DFT results

1. rutile TiO2 supercell (8 formula units) containing 1 interstitial Li plus 1 Y substituting for Ti, lowest-energy configuration in the search, zero-stress geometry, symmetry P1, a ≤ b along the parent rutile axes: PBEsol (remark: the same calculation in r2SCAN+rVV10 missed its lab check; the cell is polar, so this may be a frozen ferroelectric's response; undoped rutile TiO2 comes out much too soft) frequency of the soft mode polarized along a 193 cm⁻¹, ω_soft (E ∥ b) 59 cm⁻¹, frequency of the soft mode polarized along c 108 cm⁻¹, relative contribution of the soft mode to the lattice dielectric constant along a 0.20, soft-mode fraction of the ionic dielectric tensor component ε_ion,bb 0.16, soft-mode share of the c-axis lattice permittivity 0.16
2. perovskite SrHfO3 with 2 Nb for Hf and 1 Sr vacancy in 8 formula units, lowest arrangement found, stress-free, space group P1, pseudocubic axes a ≤ b ≤ c: r²SCAN+rVV10 (remark: this method missed its lab check; the cell is polar, so this may be a frozen ferroelectric's response) frequency of the soft mode polarized along a 176 cm⁻¹, ω_soft (E ∥ b) 208 cm⁻¹, frequency of the soft mode polarized along c 178 cm⁻¹, relative contribution of the soft mode to the lattice dielectric constant along a 0.10, soft-mode fraction of the ionic dielectric tensor component ε_ion,bb 0.10, soft-mode share of the c-axis lattice permittivity 0.11
3. superlattice of alternating rutile TiO2 and ZrO2 layers in the (001) orientation, 2/1 cation-plane sequence, zero-stress C2/c structure, ideal rutile axis convention, a ≤ b: PBEsol (remark: the same calculation in r2SCAN+rVV10 missed its lab check; the rutile cell can't hold a distortion that may lower it; undoped rutile TiO2 comes out much too soft) frequency of the soft mode polarized along a 61 cm⁻¹, ω_soft (E ∥ b) 61 cm⁻¹, frequency of the soft mode polarized along c 171 cm⁻¹, relative contribution of the soft mode to the lattice dielectric constant along a 0.26, soft-mode fraction of the ionic dielectric tensor component ε_ion,bb 0.26, soft-mode share of the c-axis lattice permittivity 0.73
4. perovskite BaTiO3:Hf (5 Hf_Ti per 8 f.u.), one stress-free SQS supercell, Pm symmetry, a_pc ≤ b_pc ≤ c_pc: LDA (remark: the same calculation in r2SCAN+rVV10 missed its lab check; the cell is polar, so this may be a frozen ferroelectric's response) frequency of the soft mode polarized along a 101 cm⁻¹, ω_soft (E ∥ b) 148 cm⁻¹, frequency of the soft mode polarized along c 148 cm⁻¹, relative contribution of the soft mode to the lattice dielectric constant along a 0.16, soft-mode fraction of the ionic dielectric tensor component ε_ion,bb 0.20, soft-mode share of the c-axis lattice permittivity 0.23
5. rock-salt MgO with 1 Be for Mg in 16 formula units, (111) film clamped to the lattice of NbN, space group Cm, pseudocubic axes a ≤ b ≤ c: r²SCAN+rVV10 (remark: this method missed its lab check; r2SCAN+rVV10 missed a lab check of how strain shifts anatase's soft mode) frequency of the soft mode polarized along a 365 cm⁻¹, ω_soft (E ∥ b) 322 cm⁻¹, frequency of the soft mode polarized along c 322 cm⁻¹, relative contribution of the soft mode to the lattice dielectric constant along a 0.30, soft-mode fraction of the ionic dielectric tensor component ε_ion,bb 0.09, soft-mode share of the c-axis lattice permittivity 0.09
6. perovskite CaTiO3:Si (1 Si_Ti per 8 f.u.), space group P-1, zero stress, pseudocubic axes with a ≤ b ≤ c: r²SCAN+rVV10 (remark: this method missed its lab check) frequency of the soft mode polarized along a 86 cm⁻¹, ω_soft (E ∥ b) 86 cm⁻¹, frequency of the soft mode polarized along c 77 cm⁻¹, relative contribution of the soft mode to the lattice dielectric constant along a 0.25, soft-mode fraction of the ionic dielectric tensor component ε_ion,bb 0.22, soft-mode share of the c-axis lattice permittivity 0.61
7. rutile-phase TiO2 containing 2 Al in place of Ti and 1 vacant O site per 8 formula units, lowest arrangement found, (101) film at 0% biaxial strain, space group Cm, the ideal rutile cell's axes: PBEsol (remark: the same calculation in r2SCAN+rVV10 missed its lab check; r2SCAN+rVV10 missed a lab check of how strain shifts anatase's soft mode; undoped rutile TiO2 comes out much too soft) frequency of the soft mode polarized along a 264 cm⁻¹, ω_soft (E ∥ b) 264 cm⁻¹, frequency of the soft mode polarized along c 129 cm⁻¹, relative contribution of the soft mode to the lattice dielectric constant along a 0.16, soft-mode fraction of the ionic dielectric tensor component ε_ion,bb 0.17, soft-mode share of the c-axis lattice permittivity 0.41
8. Ruddlesden-Popper Sr3Ti2O7 with 1 Zr for Ti in 2 formula units, stress-free, space group C2, the ideal Ruddlesden-Popper cell's axes a ≤ b: r²SCAN+rVV10 (remark: this method missed its lab check; the cell is polar, so this may be a frozen ferroelectric's response) frequency of the soft mode polarized along a 48 cm⁻¹, ω_soft (E ∥ b) 60 cm⁻¹, frequency of the soft mode polarized along c 199 cm⁻¹, relative contribution of the soft mode to the lattice dielectric constant along a 0.10, soft-mode fraction of the ionic dielectric tensor component ε_ion,bb 0.23, soft-mode share of the c-axis lattice permittivity 0.22
9. bismuth- and fluorine-doped TiO2 anatase (1 Bi in place of titanium and 1 F in place of oxygen in 8 formula units), most stable of the configurations considered, cell and ions relaxed without stress, Cm (No. 8), a ≤ b along the ideal anatase axes: LDA (remark: the same calculation in r2SCAN+rVV10 missed its lab check; functionals give different space groups; the cell is polar, so this may be a frozen ferroelectric's response) frequency of the soft mode polarized along a 257 cm⁻¹, ω_soft (E ∥ b) 84 cm⁻¹, frequency of the soft mode polarized along c 325 cm⁻¹, relative contribution of the soft mode to the lattice dielectric constant along a 0.17, soft-mode fraction of the ionic dielectric tensor component ε_ion,bb 0.32, soft-mode share of the c-axis lattice permittivity 0.18
10. TiO2 in its rutile form, C2 phase, epitaxially strained in the (100) plane to match WO2, axes of the ideal rutile parent cell: r²SCAN+rVV10 (remark: this method missed its lab check; one mode may be slightly unstable; r2SCAN+rVV10 missed a lab check of how strain shifts anatase's soft mode; undoped rutile TiO2 comes out much too soft) frequency of the soft mode polarized along a 134 cm⁻¹, ω_soft (E ∥ b) 129 cm⁻¹, frequency of the soft mode polarized along c 195 cm⁻¹, relative contribution of the soft mode to the lattice dielectric constant along a 0.10, soft-mode fraction of the ionic dielectric tensor component ε_ion,bb 0.25, soft-mode share of the c-axis lattice permittivity 0.94
11. perovskite SrTiO3 with 1 N and 1 F both substituting for O per 8 formula units, stress-free P1 cell, most stable ordering found, pseudocubic frame with a ≤ b ≤ c: PBEsol (remark: the same calculation in r2SCAN+rVV10 missed its lab check; functionals disagree on how polar it is; the cell is polar, so this may be a frozen ferroelectric's response; its symmetry isn't settled; omits the quantum motion that keeps real SrTiO3 non-polar) frequency of the soft mode polarized along a 20 cm⁻¹, ω_soft (E ∥ b) 91 cm⁻¹, frequency of the soft mode polarized along c 35 cm⁻¹, relative contribution of the soft mode to the lattice dielectric constant along a 0.52, soft-mode fraction of the ionic dielectric tensor component ε_ion,bb 0.49, soft-mode share of the c-axis lattice permittivity 0.17
12. rocksalt MgO/BeO (001) superlattice, 3 and 1 cation planes in turn, stress-free, space group Pmc21, pseudocubic axes a ≤ b: LDA (remark: the same calculation in r2SCAN+rVV10 missed its lab check; functionals give different space groups) frequency of the soft mode polarized along a 302 cm⁻¹, ω_soft (E ∥ b) 309 cm⁻¹, frequency of the soft mode polarized along c 176 cm⁻¹, relative contribution of the soft mode to the lattice dielectric constant along a 0.22, soft-mode fraction of the ionic dielectric tensor component ε_ion,bb 0.27, soft-mode share of the c-axis lattice permittivity 0.84
13. anatase TiO2 with 1 Y for Ti and 1 Sb for Ti in 8 formula units, lowest arrangement found, stress-free, space group Cm, the ideal anatase cell's axes a ≤ b: LDA (remark: the same calculation in r2SCAN+rVV10 missed its lab check; functionals disagree on whether it's polar; the cell is polar, so this may be a frozen ferroelectric's response) frequency of the soft mode polarized along a 263 cm⁻¹, ω_soft (E ∥ b) 41 cm⁻¹, frequency of the soft mode polarized along c 276 cm⁻¹, relative contribution of the soft mode to the lattice dielectric constant along a 0.26, soft-mode fraction of the ionic dielectric tensor component ε_ion,bb 0.16, soft-mode share of the c-axis lattice permittivity 0.12
14. rock-salt MgO with 1 Be for Mg in 16 formula units, (111) film clamped to the lattice of VN, space group Cm, pseudocubic axes a ≤ b ≤ c: PBEsol (remark: the same calculation in r2SCAN+rVV10 missed its lab check; r2SCAN+rVV10 missed a lab check of how strain shifts anatase's soft mode) frequency of the soft mode polarized along a 471 cm⁻¹, ω_soft (E ∥ b) 471 cm⁻¹, frequency of the soft mode polarized along c 380 cm⁻¹, relative contribution of the soft mode to the lattice dielectric constant along a 0.16, soft-mode fraction of the ionic dielectric tensor component ε_ion,bb 0.16, soft-mode share of the c-axis lattice permittivity 0.11
15. RP-type layered perovskite Sr4Ti3O10, (001) film clamped to the lattice of SrVO3, space group Cmce, the ideal Ruddlesden-Popper cell's axes a ≤ b: LDA (remark: the same calculation in r2SCAN+rVV10 missed its lab check; r2SCAN+rVV10 missed a lab check of how strain shifts anatase's soft mode) frequency of the soft mode polarized along a 156 cm⁻¹, ω_soft (E ∥ b) 156 cm⁻¹, frequency of the soft mode polarized along c 205 cm⁻¹, relative contribution of the soft mode to the lattice dielectric constant along a 0.24, soft-mode fraction of the ionic dielectric tensor component ε_ion,bb 0.24, soft-mode share of the c-axis lattice permittivity 0.30
16. RP-type layered perovskite Sr2HfO4, P42/ncm symmetry, relaxed to zero stress, a ≤ b along the ideal RP parent axes: LDA (remark: the same calculation in r2SCAN+rVV10 missed its lab check) frequency of the soft mode polarized along a 167 cm⁻¹, ω_soft (E ∥ b) 167 cm⁻¹, frequency of the soft mode polarized along c 163 cm⁻¹, relative contribution of the soft mode to the lattice dielectric constant along a 0.15, soft-mode fraction of the ionic dielectric tensor component ε_ion,bb 0.15, soft-mode share of the c-axis lattice permittivity 0.21
17. rutile TiO2 codoped with 1 Be_Ti and 2 F_O per 16 f.u., lowest-energy configuration in the search, zero-stress geometry, symmetry P1, a ≤ b along the parent rutile axes: PBEsol (remark: the same calculation in r2SCAN+rVV10 missed its lab check; the rutile cell is partly reconstructed; the rutile cell can't hold a distortion that may lower it; undoped rutile TiO2 comes out much too soft) frequency of the soft mode polarized along a 72 cm⁻¹, ω_soft (E ∥ b) 85 cm⁻¹, frequency of the soft mode polarized along c 79 cm⁻¹, relative contribution of the soft mode to the lattice dielectric constant along a 0.27, soft-mode fraction of the ionic dielectric tensor component ε_ion,bb 0.28, soft-mode share of the c-axis lattice permittivity 0.23
18. Ruddlesden-Popper Sr2TiO4 supercell (4 f.u.) in which Ba replaces 2 of the Sr atoms, lowest arrangement found, stress-free, space group Pmma, the ideal Ruddlesden-Popper cell's axes a ≤ b: PBEsol (remark: the same calculation in r2SCAN+rVV10 missed its lab check) frequency of the soft mode polarized along a 76 cm⁻¹, ω_soft (E ∥ b) 76 cm⁻¹, frequency of the soft mode polarized along c 203 cm⁻¹, relative contribution of the soft mode to the lattice dielectric constant along a 0.15, soft-mode fraction of the ionic dielectric tensor component ε_ion,bb 0.15, soft-mode share of the c-axis lattice permittivity 0.38
19. TiO2:Ge (rutile, 5 Ge_Ti in 8 f.u.), one quasi-random cell, stress-free, space group Immm, the ideal rutile cell's axes a ≤ b: r²SCAN+rVV10 (remark: this method missed its lab check; undoped rutile TiO2 comes out much too soft) frequency of the soft mode polarized along a 81 cm⁻¹, ω_soft (E ∥ b) 81 cm⁻¹, frequency of the soft mode polarized along c 394 cm⁻¹, relative contribution of the soft mode to the lattice dielectric constant along a 0.13, soft-mode fraction of the ionic dielectric tensor component ε_ion,bb 0.13, soft-mode share of the c-axis lattice permittivity 0.84
20. TiO2:Zr (rutile, 1 Zr_Ti in 8 f.u.), (101) film coherently strained to RuO2, space group P-1, ideal rutile axes: r²SCAN+rVV10 (remark: this method missed its lab check; functionals disagree on whether it's polar; for one orientation of the dopants; r2SCAN+rVV10 missed a lab check of how strain shifts anatase's soft mode; undoped rutile TiO2 comes out much too soft) frequency of the soft mode polarized along a 28 cm⁻¹, ω_soft (E ∥ b) 47 cm⁻¹, frequency of the soft mode polarized along c 47 cm⁻¹, relative contribution of the soft mode to the lattice dielectric constant along a 0.13, soft-mode fraction of the ionic dielectric tensor component ε_ion,bb 0.39, soft-mode share of the c-axis lattice permittivity 0.30
21. rutile TiO2 supercell (16 formula units) containing 1 interstitial H plus 1 Al substituting for Ti, lowest-energy configuration in the search, zero-stress geometry, symmetry P1, a ≤ b along the parent rutile axes: r²SCAN+rVV10 (remark: this method missed its lab check; the rutile cell can't hold a distortion that may lower it; the cell is polar, so this may be a frozen ferroelectric's response; undoped rutile TiO2 comes out much too soft) frequency of the soft mode polarized along a 142 cm⁻¹, ω_soft (E ∥ b) 75 cm⁻¹, frequency of the soft mode polarized along c 76 cm⁻¹, relative contribution of the soft mode to the lattice dielectric constant along a 0.15, soft-mode fraction of the ionic dielectric tensor component ε_ion,bb 0.20, soft-mode share of the c-axis lattice permittivity 0.20
22. anatase-phase TiO2 in which hafnium replaces 4 of the titanium atoms in 8 formula units, SG P21, 1 SQS cell, unstressed, ideal-anatase axes a ≤ b: LDA (remark: the same calculation in r2SCAN+rVV10 missed its lab check; the cell is polar, so this may be a frozen ferroelectric's response) frequency of the soft mode polarized along a 29 cm⁻¹, ω_soft (E ∥ b) 29 cm⁻¹, frequency of the soft mode polarized along c 346 cm⁻¹, relative contribution of the soft mode to the lattice dielectric constant along a 0.16, soft-mode fraction of the ionic dielectric tensor component ε_ion,bb 0.16, soft-mode share of the c-axis lattice permittivity 0.24
23. scandium- and fluorine-doped TiO2 anatase (1 Sc in place of titanium and 1 F in place of oxygen in 16 formula units), Pmm2 symmetry, lowest in energy of the configurations tested, relaxed at zero stress, axes as in ideal anatase (a ≤ b): r²SCAN+rVV10 (remark: this method missed its lab check) frequency of the soft mode polarized along a 248 cm⁻¹, ω_soft (E ∥ b) 97 cm⁻¹, frequency of the soft mode polarized along c 323 cm⁻¹, relative contribution of the soft mode to the lattice dielectric constant along a 0.61, soft-mode fraction of the ionic dielectric tensor component ε_ion,bb 0.10, soft-mode share of the c-axis lattice permittivity 0.39
24. perovskite SrHfO3 supercell of 8 formula units with 2 Hf replaced by Ta and 1 Sr removed, stress-free P1 cell, most stable ordering found, pseudocubic frame with a ≤ b ≤ c: r²SCAN+rVV10 (remark: this method missed its lab check; the cell is polar, so this may be a frozen ferroelectric's response) frequency of the soft mode polarized along a 195 cm⁻¹, ω_soft (E ∥ b) 217 cm⁻¹, frequency of the soft mode polarized along c 207 cm⁻¹, relative contribution of the soft mode to the lattice dielectric constant along a 0.20, soft-mode fraction of the ionic dielectric tensor component ε_ion,bb 0.14, soft-mode share of the c-axis lattice permittivity 0.13